First-principles data

Task: estimate the SevenNet-0 (machine-learned potential) result for MoGeO$_{2}$ (R$\bar{3}$m, #166) (-2% strain applied along the [11$\bar{2}$0] axis) (remark: without LO-TO splitting).
Answer: highest zone-center phonon frequency 591 cm⁻¹

Q: What does DFT (PBEsol) give for LuB2C2 (I4/mcm) (remark: without LO-TO splitting)?
A: The highest zone-center phonon frequency is 1388 cm⁻¹.

Task: estimate the DFT (PBEsol) result for InGaAsSb (Pmm2, #25) (-4.5% strain applied along the [100] axis) (remark: without LO-TO splitting).
Answer: highest zone-center phonon frequency 239 cm⁻¹

Q: What does r2SCAN meta-GGA give for M'-LuTaO$_{4}$ (remark: without LO-TO splitting)?
A: The highest zone-center phonon frequency is 821 cm⁻¹.

Task: estimate the PET-OMAD-S (machine-learned potential) result for LaY$_{2}$NC$_{2}$ (P$\bar{3}$m1, #164) ((0001)-plane biaxial strain: +2%) (remark: without LO-TO splitting).
Answer: highest zone-center phonon frequency 446 cm⁻¹

Task: estimate the DFT (PBEsol) result for Hf$_{2}$GaO (R3m, #160) (in the Ti$_{2}$GaO lattice) (remark: without LO-TO splitting).
Answer: highest zone-center phonon frequency 620 cm⁻¹

Task: estimate the DFT (PBEsol) result for Cs$_{2}$KCo$_{3}$Se$_{6}$ (C2/m, #12) ((100)-plane biaxial strain: +1.2%) (remark: without LO-TO splitting).
Answer: highest zone-center phonon frequency 266 cm⁻¹

Task: estimate the HSE06+D3(BJ) result for Ta$_{2}$Se (P4/nmm, #129) (+2.4% uniaxial deformation along [100], cell otherwise fixed) (remark: without LO-TO splitting).
Answer: highest zone-center phonon frequency 232 cm⁻¹